1. freestanding (010)-oriented Hf0.5Zr0.5O2 thin film 6 cation layers thick, cut from the ferroelectric orthorhombic Pca2_1 phase, polar axis c, Hf and Zr in alternate planes, 2×1 cell, bare, doped with 1 Ge for Hf per 53 Å² cell, dopants in the second cation layer: one-shot HSE06 on r2SCAN+rVV10 orbitals and geometries (remark: not checked against measurements) Ge dopant formation energy with rutile GeO2 as source and monoclinic HfO2 as sink -0.197 eV per Ge